Calculations on Mg2AuSn (#123) with PBEsol yield a bulk modulus of 59 GPa.

With PBEsol, we obtain for Zr2VN2 (C2/m) a density of states within about 0.2 eV of the Fermi level of 0.406 states/eV per atom.

With r²SCAN, we obtain for Hf substituting for In in In2Si2O7 (C2/m) (1 in 6) (remark: doubtful) a substitution energy of -3.48 eV.

With PBEsol, we obtain for the (100) face of MgZn2Se2Te (#44) (6.2 Å slab) a calculated band gap of 2.06 eV.

With r²SCAN, we obtain for the point defect Pb_{Cu} in Cu2CrGaO4 (#12) (on 1 of 8 sublattice sites) a substitution energy of 1.41 eV.

Calculations on Mn2FeSn (#63) with PET-OMat-S (machine-learned potential) yield a volume of 14.6 Å³/atom.

With HSE06+D3(BJ), we obtain for HfZrTiTe6 (#156) a density of states within about 0.4 eV of the Fermi level of 0.216 states/eV per atom.

Calculations on the neutral point defect Zn_{Sr} in BaSrZnWO6 (#216) (40-atom supercell, referenced to the pure elements) with PBEsol (remark: doubtful: the cell's symmetry or starting geometry may have kept it from a lower structure) yield a defect formation energy of 7.15 eV.

With HSE06, we obtain for Ru substituting for Ir in Ba2IrGaN (P4/mmm) (1 in 6) a density of states within about 0.4 eV of the Fermi level of 0.498 states/eV per atom.

With DD-RSH-CAM, we obtain for Rh substituting for Cu in stannite Cu2CdSiTe4 (I-42m) (1 in 8) (remark: doubtful: a hybrid seldom loses a moment, so this one has probably kept a false state from its start) a calculated widest gap near the Fermi level of 0.289 eV, a calculated gap between filled and empty levels of 0.000 eV, a net spin moment of the cell of 0.000 μB and a largest spin moment on one atom of 0.001 μB.

With r²SCAN, we obtain for a neutral Pt-on-Cu antisite (next to 8 Cu, 1 Ni and 3 Pt) in PtNiCu6 (C2/m) (32-atom cell) a mean outward shift of the defect site's first shell of neighbours of 0.037 Å and a largest shift of a host atom of 0.081 Å.

Calculations on W (#223) with MS2 yield a density of states within about 0.4 eV of the Fermi level of 0.394 states/eV per atom.

With MS-PBEl, we obtain for YPt2Ge (#62) a density of states within about 0.4 eV of the Fermi level of 0.358 states/eV per atom.

Calculations on a (110) slab of Ba2AuSb (thickness ≈ 12 Å, indices referred to the ordered cell, As substituted for the outermost Sb) with HSE06 yield a calculated smallest direct gap of 1.016 eV.

With r²SCAN, we obtain for the neutral point defect Va_{Se} (5-fold site) in CaLa2Se4 (#10) (supercell size: 28 atoms) (remark: doubtful: the moment doesn't fit the electron count, so bands are partly filled on this k-mesh) a net spin moment of the cell of 1.768 μB and a largest spin moment on one atom of 0.164 μB.

With PBEsol, we obtain for the (101) face of TiCo5Al4 (#123) (11.2 Å slab) a calculated band gap of 0.00 eV.

With r2SCAN+rVV10, we obtain for the (11-20) face of La2RhAs2 (#194) (6.4 Å slab) a density of states within about 0.2 eV of the Fermi level of 0.819 states/eV per atom.

With r²SCAN, we obtain for the point defect Al_{Ge} (site 1 of 2) in Ge3Si3N8 (#143) (on 1 of 6 sublattice sites) a substitution energy of -1.05 eV.

With HSEsol, we obtain for InGaS3 (#36) an onset of strong absorption (10 per μm) of 3.606 eV, a reflectance at 589 nm of 19.98 %, a refractive index at 589 nm of 2.616, an extinction coefficient at 589 nm of 0.000, a refractive index at 193 nm of 2.795 and an extinction coefficient at 193 nm of 1.692.

Calculations on the (001) face of ScIrAl2 (#63) (14.0 Å slab) with r²SCAN yield a work function of 4.06 eV.

With MACE-MPA-0 (machine-learned potential), we obtain for ZnGeSbAs (#24) a bulk modulus of 52 GPa.

Calculations on the point defect Al_{Sn} (4-fold site) in SnS (#38) (with 16.7% aluminum) with HSE06 (remark: doubtful: the cells may differ in a second way, such as a distortion that only some of them made, so their differences needn't come from the stated change) yield a density of states within about 0.4 eV of the Fermi level of 0.183 states/eV per atom.

With PBEsol+DMFT, we obtain for the point defect Mn_{B} in chalcopyrite CuBSe2 (#122) (on 1 of 10 sublattice sites) a largest lasting moment of a d shell in the paramagnet of 4.580 μB and a largest instantaneous moment of a d shell of 4.631 μB.

Calculations on ScFe2CP (Cmcm) with LDA yield a density of states within about 0.4 eV of the Fermi level of 0.598 states/eV per atom.

Calculations on Hf3Pb (Pm-3m) with PET-OMat-S (machine-learned potential) yield a bulk modulus of 94 GPa.

With r²SCAN, we obtain for F substituting for H (1-fold site) in Ca4Rh3H12 (Im-3m) (1 in 24) a lattice constant a of 7.265 Å, a mean distance from the doped site to its nearest neighbour of 2.280 Å and a change in volume per atom of 0.517 %.

Calculations on Ir5InGa4 (#123) with SevenNet-0 (machine-learned potential) (remark: without LO-TO splitting) yield a top optical phonon of 221 cm-1.

With HSE06, we obtain for the (010) face of Cd4ZnTe5 (#8) (4.5 Å slab) a calculated band gap of 2.81 eV. Experiment gives Cd0.8Zn0.2Te (alloy, F-43m) an optical gap of 1.57 eV (300 K, transmission cut-on energy, optical transmission).

Calculations on the (10-10) face of ScGaN2 (#166) (5.4 Å slab) with r²SCAN yield an ionization energy of 3.64 eV.

With PBEsol, we obtain for the (10-10) face of BaTlSb (#186) (16.7 Å slab) an ionization energy of 3.28 eV.

With r²SCAN, we obtain for the neutral point defect Va_{Ni} (13-fold site) in Ni6BSi2 (#157) (supercell size: 27 atoms) a density of states within about 0.4 eV of the Fermi level of 0.453 states/eV per atom.

Calculations on LaMnNP (#129) with r²SCAN yield a density of states within about 0.4 eV of the Fermi level of 0.186 states/eV per atom, a spin polarisation near the Fermi level of 11.90 % and a largest spin moment on one atom of 1.968 μB.